First-principles data

BeAg2TiS4 (space group I-42m) by DFT-LDA → elastic constant C33 101.3 GPa, elastic constant C44 10.96 GPa, Poisson's ratio (Hill average) 0.423, longitudinal speed of sound in a polycrystal 4.844 km/s, transverse speed of sound in a polycrystal 1.768 km/s, elastic Debye temperature 224.4 K
Sn4Si3C (space group P3m1) by PET-OMAD-S (machine-learned potential) → volume 24.0 Å³ per atom